Computed values

Fe3Al (space group Fm-3m), Ca substituting for Fe (next to 4 Al and 4 Fe), 1 in 24 by DFT-LDA -> density of states N(E) averaged over approximately EF ± 0.4 eV 1.124 states/eV per atom, spin polarization near the Fermi level -15.28 %, net spin magnetic moment per cell 42.03 Bohr magnetons, maximum site-projected spin moment 2.263 Bohr magnetons
B2 CoGa (space group Pm-3m, No. 221), Co-site Au, 1 in 16 by WC -> density of states N(E) averaged over approximately EF ± 0.4 eV 0.597 states/eV per atom, spin polarization near the Fermi level 14.25 %, net spin magnetic moment per cell 4.301 Bohr magnetons, maximum site-projected spin moment 0.321 Bohr magnetons